Calculated properties

| Formula | Case | Method | Remark | net charge on the attacked In by Bader partitioning [e] | Bader charge of the leaving oxygen [e] |
|---|---|---|---|---|---|
| a-InGaZnO4 | reaction In-O + H2O → In-OH + H-O of one molecule with one In-O bond, at one 2.1 Å bond picked for a low product, with the attacked In bonded to 5 O, and the leaving O to 2 In and 2 Zn at angles of 101°, 119° and 128° to the bond, before the molecule comes | r2SCAN+rVV10 | a learned potential made the glass | 1.92 | -1.25 |
| a-In2O3 | reaction In-O + HF → In-F + H-O of one molecule with one In-O bond, at one 2.05 Å bond picked for a low product, with the attacked In bonded to 5 O, and the leaving O to 3 In at angles of 100° and 141° to the bond, before the molecule comes | r2SCAN+rVV10 | a learned potential made the glass | 1.89 | -1.27 |